Simulation summary

Task: estimate the DFT-r2SCAN result for a (010)-oriented surface of NbRuP in No. 62 (5.6-Å-thick slab).
Answer: surface energy γ 2.6 J/m²

Experimentally, PuP (Fm-3m) has a saturation moment per atom of 0.21 μB (NaCl type, magnetization).
Task: estimate the DFT-r2SCAN result for plutonium phosphide (PuP) in No. 225.
Answer: magnetization M 2.5 μB per atom

Task: estimate the HSE12 result for a (001)-oriented surface of Nb$_6$Mo$_5$Pt in No. 71 (13.5-Å-thick slab) (remark: doubtful: it includes the strain energy of another functional's geometry).
Answer: surface energy γ 3.3 J/m²

Q: What does DFT-PBEsol give for MgTiAuAg in No. 216?
A: The volume per atom is 17 A^3/atom.

Task: estimate the vdW-DF result for a neutral Zn-on-Ga antisite in IrZnGa4 in I4/mcm (24-atom cell, from the pure elements) (remark: doubtful: it includes the strain energy of another functional's geometry).
Answer: defect formation enthalpy ΔH$_f$ -0.1 eV

Q: What does DFT-r2SCAN give for a (0001)-oriented surface of PtNi$_2$Cu$_3$ in No. 166 (12.5-Å-thick slab)?
A: The electron work function is 5.0 eV.

Q: What does TM give for TaFe in Pm-3m?
A: The DOS near E$_F$ (about ±0.4 eV) is 0.762 states/eV per atom, the spin polarization near E$_F$ is 62.18 % and the largest single-site spin moment (m$_{max}$) is 1.219 μB.

Task: estimate the DFT-PBEsol result for Ga$_5$P$_2$As$_2$Sb in No. 5.
Answer: lowest q = 0 optical phonon frequency ν$_{opt}$ (minus sign if imaginary) 82.35 cm^-1